DFT results

OsSi2 (space group C2/m); PBEsol; modulus of rigidity (G) 139 GPa; modulus of elasticity 345 GPa
LaIr4Sn2GeSb9 (space group P1), temperature: 300, bands: hse06, carriers: electrons, doping: 19; strained cells' stresses (r²SCAN+rVV10); longitudinal elastic stiffness given to AMSET 202 GPa